Calculated properties

Task: estimate the PET-OMat-S (machine-learned potential) result for O3RuSr (No. 140) (+2.4% biaxial strain parallel to (100), zero out-of-plane strain).
Answer: E_strain 15.35 meV/atom and ⟨σ∥⟩ (tension positive) 7.850 GPa

Task: estimate the DFT (PBEsol) result for Mg2SnS4 (I-42m) (+2.4% biaxial strain in the (100) plane).
Answer: E_strain 2.808 meV/atom and ⟨σ∥⟩ (tension positive) 0.750 GPa

Task: estimate the MACE-MPA-0 (machine-learned potential) result for HfTi4MoSi4 (P4/m) (+1.2% uniaxial strain along [110]).
Answer: E_strain 1.582 meV/atom and uniaxial normal stress (compression negative) 2.738 GPa

Task: estimate the PBEsol+D3 result for CsF6KTe (No. 149) (+1.2% [0001]/[11-20] shear strain).
Answer: E_strain 0.097 meV/atom and shear component of the stress tensor 0.106 GPa

Q: What does DFT-LDA give for HfFe4Zr (F-43m) (+2% uniaxial strain along [001], other dimensions held)?
A: The E_strain is 1.922 meV/atom and the uniaxial normal stress (compression negative) is 3.580 GPa.

Q: What does r2SCAN meta-GGA give for Sn4Ge4SeSTe6 (Pm) (+2% biaxial strain in the (001) plane, other dimensions held)?
A: The E_strain is 6.644 meV/atom and the ⟨σ∥⟩ (tension positive) is 1.859 GPa.

Q: What does r2SCAN meta-GGA give for As6Ga4In3Sb (No. 160) (+2% biaxial strain parallel to (0001), zero out-of-plane strain)?
A: The E_strain is 9.015 meV/atom and the ⟨σ∥⟩ (tension positive) is 2.723 GPa.

Q: What does r2SCAN+D3(BJ) give for Br2ClTi (No. 38) (+1% biaxial strain parallel to (100), zero out-of-plane strain)?
A: The E_strain is 0.096 meV/atom and the ⟨σ∥⟩ (tension positive) is 0.276 GPa.

Q: What does DFT (PBEsol) give for N12P6SZn4 (No. 217) (-4.5% strain along [111], no Poisson relaxation)?
A: The E_strain is 22.94 meV/atom and the uniaxial normal stress (compression negative) is -13.34 GPa.

Task: estimate the r2SCAN meta-GGA result for Bi2O2Te (No. 139) (+1% strain along [110], no Poisson relaxation).
Answer: E_strain 0.874 meV/atom and uniaxial normal stress (compression negative) 1.607 GPa

Task: estimate the DFT (PBEsol) result for Mg6SnSiNF (F-43m) (-2.4% uniaxial strain along [111], other dimensions held).
Answer: E_strain 4.030 meV/atom and uniaxial normal stress (compression negative) -3.292 GPa

Q: What does PET-MAD-S 1.6 (machine-learned potential) give for Cl6KTc (No. 166) (+3.38% [1-100]/[11-20] shear strain)?
A: The E_strain is 0.250 meV/atom and the shear component of the stress tensor is 0.085 GPa.

Task: estimate the PET-MAD-S 1.6 (machine-learned potential) result for CKN5O2 (No. 9) (biaxially strained by -1.5% in the (001) plane).
Answer: E_strain 0.346 meV/atom and ⟨σ∥⟩ (tension positive) -0.315 GPa

Q: What does PET-OMat-S (machine-learned potential) give for Ir2NpSi2 (No. 129) (+2.25% [001] uniaxial strain) (remark: not the ground state)?
A: The E_strain is 4.656 meV/atom and the uniaxial normal stress (compression negative) is 3.815 GPa.

Task: estimate the PET-OMat-S+D3(BJ) (machine-learned potential) result for Ca3YNP2 (Immm) (-1.5% uniaxial strain along [001]).
Answer: E_strain 2.204 meV/atom and uniaxial normal stress (compression negative) -2.187 GPa

Task: estimate the r2SCAN meta-GGA result for MgO2Zn (No. 156) (+1.5% [11-20] uniaxial strain).
Answer: E_strain 1.087 meV/atom and uniaxial normal stress (compression negative) 1.954 GPa

Q: What does PET-OMat-S (machine-learned potential) give for CaSrTe4 (No. 125) (+0.8% [110] uniaxial strain)?
A: The E_strain is 0.542 meV/atom and the uniaxial normal stress (compression negative) is 0.641 GPa.

Q: What does r2SCAN-L give for HfTa (No. 221) (biaxially strained by -2.25% in the (001) plane) (remark: doubtful)?
A: The E_strain is -2.070 meV/atom.

Task: estimate the PET-MAD-S 1.6 (machine-learned potential) result for C2GaNb4 (No. 166) (+2% [11-20] uniaxial strain).
Answer: E_strain 4.100 meV/atom and uniaxial normal stress (compression negative) 4.700 GPa

Task: estimate the MACE-MPA-0 (machine-learned potential) result for Ag2CeN2 (No. 164) (biaxially strained by -2.4% in the (0001) plane).
Answer: E_strain 11.24 meV/atom and ⟨σ∥⟩ (tension positive) -4.892 GPa

Q: What does DFT (PBEsol) give for Ag5F4I (No. 87) (biaxially strained by +0.75% in the (001) plane)?
A: The E_strain is 0.652 meV/atom and the ⟨σ∥⟩ (tension positive) is 0.902 GPa.

Q: What does vdW-DF-cx give for FeO6Sr2Ta (No. 123) (biaxially strained by +2% in the (001) plane) (remark: doubtful)?
A: The E_strain is 11.29 meV/atom and the ⟨σ∥⟩ (tension positive) is 6.846 GPa.

Q: What does r2SCAN meta-GGA give for BiO2 (C2/c) (+2% biaxial strain in the (001) plane)?
A: The E_strain is 5.421 meV/atom and the ⟨σ∥⟩ (tension positive) is 3.208 GPa.

Task: estimate the GFN1-xTB (tight binding) result for Al5As7Ga3P (No. 6) (+1.6% [001] uniaxial strain).
Answer: E_strain 1.659 meV/atom and uniaxial normal stress (compression negative) 1.479 GPa

Task: estimate the SevenNet-l3i5 (machine-learned potential) result for ScRhSnAl4 (P4/mmm) (-1% biaxial strain in the (100) plane).
Answer: E_strain 1.871 meV/atom and ⟨σ∥⟩ (tension positive) -1.697 GPa

Q: What does PET-OMat-S+D3(BJ) (machine-learned potential) give for zincite (OZn) (biaxially strained by -1.2% in the (10-10) plane)?
A: The E_strain is 2.031 meV/atom and the ⟨σ∥⟩ (tension positive) is -2.181 GPa.

Task: estimate the MACE-MPA-0 (machine-learned potential) result for CSi (No. 156) (+2% biaxial strain parallel to (11-20), zero out-of-plane strain).
Answer: E_strain 14.31 meV/atom and ⟨σ∥⟩ (tension positive) 10.43 GPa

Task: estimate the r2SCAN meta-GGA result for CrGa2O8Te (No. 65) (+2.4% biaxial strain parallel to (001), zero out-of-plane strain) (remark: doubtful: two programs disagree under PBEsol).
Answer: E_strain 15.64 meV/atom

Q: What does DFT (PBEsol) give for Ge2Ni2Np (No. 123) (+1% [001] uniaxial strain) (remark: doubtful: the reference from which the result counts may be unsound)?
A: The E_strain is -1.776 meV/atom.

Q: What does r2SCAN meta-GGA give for CdHg3STe3 (No. 38) (biaxially strained by +2% in the (001) plane)?
A: The E_strain is 2.703 meV/atom and the ⟨σ∥⟩ (tension positive) is 0.671 GPa.

Task: estimate the rev-vdW-DF2 result for beta-InSe (biaxially strained by +2% in the (0001) plane).
Answer: E_strain 4.893 meV/atom and ⟨σ∥⟩ (tension positive) 1.254 GPa

Task: estimate the DFT (PBEsol) result for AlCu2Sr2 (No. 166) (biaxially strained by -2.4% in the (0001) plane) (remark: doubtful).
Answer: E_strain 13.14 meV/atom